First-principles data

1. oxygen vacancy with an added fluorine atom near the interface of monoclinic HfO₂(001) deposited on amorphous SiO₂, 2.0 Å into the a-SiO₂ from interface 1: r2SCAN (remark: one site in one model; shallow levels aren't counted) preferred charge state with E_F at the top of the valence band of monoclinic HfO₂ 1 e, stable charge with the Fermi level at the CBM of monoclinic HfO₂ -1 e